We ran DFT (r2SCAN) on V3Fe (#223) (biaxial ε∥ = -2.25%, (001) plane) and found that its mean atomic volume is 11.9 A^3/atom.
When PbTe2 (#140) (+4.5% shear deformation between [110] and [001]) is calculated with SevenNet-0 (machine-learned potential) (remark: without LO-TO splitting), the highest Γ-point phonon frequency is 170 cm-1.